Crystal  Case  Method  Remark  Result
β-Si3N4  P substituting for Si complexed with C substituting for Si, charge -3, atom: P with 3 N at 1.53 to 1.72 Å and 1 C at 1.79 Å, part of the defect  r2SCAN ΔSCF  such values missed their lab check, which had only other elements  P 2p BE shift referenced to the phosphorus-on-silicon defect with charge +1 -3.75 eV; initial-state contribution to the P 2p core-level shift relative to substitutional P on the Si site in charge state +1 -3.65 eV; final-state screening term in ΔE_B(P 2p) relative to P_Si(q = +1) -0.10 eV
amorphous TiO2 surface bearing 4.1 OH groups per nm²  reaction C3H9OSi* + H2O → C3H10OSi + OH* at a full inhibitor layer of (dimethylamino)trimethylsilane (bound by SiMe3(NMe2) + H* → SiC3H9* + C2H7N; 3.4 per nm²), lateral cell area: 1.46 nm²  ωB97M-V//r2SCAN+rVV10  r2SCAN+rVV10 missed its lab check on layers' densities and losses; one patch of a glass that a learned potential made  surface reaction barrier starting from the adsorbed state 0.85 eV; transition-state energy relative to the separated reactants 0.42 eV; reaction energy from the separated reactants to the adsorbed products 0.22 eV; overall energy change of reaction from isolated reactants to isolated products 0.70 eV; gaseous product desorption energy 0.48 eV
non-crystalline In–Ga–Zn oxide with [In]:[Ga]:[Zn] = 4:2:3  Zn atom (bonded to 4 O; 3.86 Å from the defect) at an O vacancy holding two H (charge 0; as two H on metals; the missing O was bonded to 3 In; nearest metals In at 1.9 Å, In at 2.2 Å, In at 2.3 Å, Zn at 2.9 Å and Zn at 3.2 Å)  HSE06 on r2SCAN geometries  such values missed their lab check; a learned potential made the glass  nuclear quadrupole coupling constant C_Q of ⁶⁷Zn -31.0 MHz
bare Ru(0001)  band of the antisymmetric deformation of CH3 bonded to N (the lower in wavenumber of 2 such; 2 modes per cell) at the reacting site after the step Hf(NMe2)4 → Hf(NMe2)3* + NMe2*, 1.0 nm² cell  r2SCAN+rVV10  such values missed their lab check in r2SCAN+rVV10; the product may have lower forms  min. harmonic freq. in the band 1361 cm-1; maximum harmonic wavenumber among the band's modes 1395 cm-1